Simulation summary

Compound & Case & Method & Remark & log₁₀(r(W(110))/r(hydroxylated Si$_{3}$N$_{4}$)), T = 150 °C & log₁₀(r(W(110))/r(hydroxylated Si$_{3}$N$_{4}$)), T = 250 °C & log₁₀(r(W(110))/r(hydroxylated Si$_{3}$N$_{4}$)), T = 350 °C \\
\hline
bare W(110) vs. β-Si$_{3}$N$_{4}$(0001), σ(OH) = 6.0 nm⁻², σ(NH) = 6.0 nm⁻² & initial uptake of tetrakis(dimethylamido)hafnium after the inhibitor aniline (100 Pa; a layer with a one-molecule gap in each cell wherever it stays), at 10 Pa precursor & transition-state theory on r²SCAN+rVV10 (no better than guessing on published processes) & this method missed its lab check on sticking probabilities; first steps on ideal surfaces, not a film's selectivity; the slab has a lower form; this approach missed its lab check on selectivity; uptake on W(110) may be too high & 0.0 & 0.0 & 0.1 \\